PBEsol+D3(BJ) run on LaLuCu2O2Se2 in P4mm, tetragonal, -2.4% strain along the [100] axis, no transverse cell relaxation finished: computed bandgap = 0.98 eV
evGW@r²SCAN run on ZrAuIn in F-43m, cubic, using the TiAuIn cell parameters finished: computed bandgap = 0.71 eV
DFT-HSE06 run on Sr2NiCuP2 in P-6m2, hexagonal finished: computed bandgap = 0.00 eV
DD-r²SCANH run on InNbF6 in Fm-3m, cubic finished: computed bandgap = 6.69 eV
DFT-HSE06 run on GaAlNP in Pmn21 finished: computed bandgap = 0.51 eV
rMS-RPBEl run on CaRh2AlSi in I4mm, tetragonal, at 5 GPa finished: computed bandgap = 0.00 eV
r²SCAN+D3(BJ) run on Al2NP in Pmc21, orthorhombic, at 4 GPa finished: computed bandgap = 1.03 eV
DFT-HSE06 run on VZn3 in Fm-3m, cubic finished: computed bandgap = 0.00 eV
WC run on NbW3Mo2C3 in P3m1, trigonal finished: computed bandgap = 0.00 eV
r²SCANh run on LaPbO2Br in I4mm finished: computed bandgap = 4.04 eV
DFT-HSE06 run on AlB2N3 in P-4m2, tetragonal, +1.5% (001) biaxial strain finished: computed bandgap = 3.61 eV
MS1 run on Ruddlesden-Popper Ba2SnO4 in I4/mmm, +4.5% uniaxial strain along [100], other dimensions held finished: computed bandgap = 2.88 eV
HSE03 run on CoAlSi in P21/m, monoclinic, at 6 GPa finished: computed bandgap = 0.00 eV
DFT-HSE06 run on Y2N in I41/amd, tetragonal finished: computed bandgap = 0.00 eV
AM05 run on SrMgAgZn in R3m, rhombohedral finished: computed bandgap = 0.00 eV
DFT (LDA) run on vanadium tetraphosphide (VP4) in C2/c, monoclinic, -2.4% (100) biaxial strain finished: computed bandgap = 0.00 eV
HSEsol run on Cu2ZnSnSeTe3 in Cm, monoclinic, +3% biaxial (001) strain at constant perpendicular cell length (remark: doubtful) finished: computed bandgap = 0.44 eV
DFT-PBEsol run on magnesium metasilicate (MgSiO3) in R-3, rhombohedral, using the MgGeO3 cell parameters finished: computed bandgap = 4.62 eV; vs experiment: unstrained MgSiO3 (enstatite, Pbca): band gap 8.8 eV (300 K, normal-incidence specular reflectance)
DFT-HSE06 run on MgZn7S6O2 in P3m1, trigonal finished: computed bandgap = 2.75 eV
DFT-HSE06 run on RbLiHgTe2 in I-4m2 finished: computed bandgap = 1.36 eV
r²SCAN+rVV10 run on WPtAu in I4mm, tetragonal, using the WPtNi cell parameters finished: computed bandgap = 0.00 eV
DFT-HSE06 run on AcLaTl2Se2S2 in P2/m, +0.75% shear strain between [010] and [100] finished: computed bandgap = 2.54 eV
HISS run on Ga5Al2As4Sb3 in R3m, rhombohedral, -1% (10-10) biaxial strain finished: computed bandgap = 0.61 eV
DFT-HSE06 run on Cd3PbTe4 in Pmm2 finished: computed bandgap = 1.55 eV